First-principles data

According to PBEsol, the (100) facet of Fe2CoPdNi2 in C2/m (15.1 Å thick film) has a mean NN distance of 2.421 Å, a separation of the film's two opposite outermost atomic planes of 13.52 Å and a shortest interatomic distance of 2.326 Å. According to r²SCAN, the (100) surface of Sr2InSn in P21/m (6.2 Å film) has a mean NN distance of 3.125 Å, a separation of the film's two opposite outermost atomic planes of 4.038 Å and a shortest interatomic distance of 2.923 Å. At the PBEsol level, the (010) facet of Ba2CaMoO6 in C2/m (5.9 Å thick film) shows a mean NN distance of 2.085 Å, a separation of the film's two opposite outermost atomic planes of 5.060 Å and a shortest interatomic distance of 1.781 Å. According to r²SCAN, the (10-10) facet of Hf6GeAs2 in P-62m (12.4 Å thick film) has a mean NN distance of 2.737 Å, a separation of the film's two opposite outermost atomic planes of 10.88 Å and a shortest interatomic distance of 2.659 Å. At the HSE06 level, the (100) facet of Pb4SnSSe4 in C2/m (12.3 Å thick film) shows a mean NN distance of 2.813 Å, a separation of the film's two opposite outermost atomic planes of 11.26 Å and a shortest interatomic distance of 2.715 Å. According to r²SCAN, the (110) facet of MgRuIn2 in Cmcm (9.7 Å thick film) has a mean NN distance of 2.624 Å, a separation of the film's two opposite outermost atomic planes of 8.917 Å and a shortest interatomic distance of 2.431 Å. According to r²SCAN, the (010) facet of HfIn2 in Cmmm (6.7 Å thick film) has a mean NN distance of 3.037 Å, a separation of the film's two opposite outermost atomic planes of 5.073 Å and a shortest interatomic distance of 2.969 Å. At the PBEsol level, the (110) facet of Ti2MoFe in P4/mmm (4.3 Å thick film) shows a mean NN distance of 2.405 Å, a separation of the film's two opposite outermost atomic planes of 2.315 Å and a shortest interatomic distance of 2.361 Å. At the HSE06+D3 level, a sheet of Hf2Zr2TiSe10 in Cm (1 layer) shows a mean NN distance of 2.629 Å, a vertical height h between the lowest and highest atoms of 3.194 Å, an a of 3.726 Å and a lattice constant b of 32.19 Å. According to r²SCAN, the (11-20) facet of Zr3Ta2AlC2 in P3m1 (4.7 Å thick film) has a mean NN distance of 2.314 Å, a separation of the film's two opposite outermost atomic planes of 3.285 Å and a shortest interatomic distance of 2.092 Å. According to r²SCAN, the (11-20) facet of TiTaZnC in R3m (4.6 Å thick film) has a mean NN distance of 2.176 Å, a separation of the film's two opposite outermost atomic planes of 3.146 Å and a shortest interatomic distance of 2.006 Å. At the r²SCAN level, the (100) facet of TiPd3 in I4/mmm (3.9 Å thick film) shows a mean NN distance of 2.565 Å, a separation of the film's two opposite outermost atomic planes of 2.323 Å and a shortest interatomic distance of 2.531 Å. At the r²SCAN level, the (11-20) surface of Zr2TaC2N in P3m1 (4.8 Å film) shows a mean NN distance of 2.170 Å, a separation of the film's two opposite outermost atomic planes of 3.290 Å and a shortest interatomic distance of 2.070 Å. According to PBEsol, the (110) facet of AuAgIn in I4mm (11.2 Å thick film) has a mean NN distance of 2.822 Å, a separation of the film's two opposite outermost atomic planes of 9.745 Å and a shortest interatomic distance of 2.805 Å. According to r²SCAN, the (11-20) surface of AuAg in P-6m2 (5.7 Å film) has a mean NN distance of 2.749 Å, a separation of the film's two opposite outermost atomic planes of 4.210 Å and a shortest interatomic distance of 2.688 Å. At the PBEsol level, a film, in (10-10) orientation, of Ca6PdBi2 (thickness: approx. 7 Å, indexing: ordered cell, substitution: Mg for outermost Ca) shows a mean NN distance of 3.053 Å, a vertical height h between the lowest and highest atoms of 4.848 Å and a substituent–host NN distance in the slab of 2.958 Å.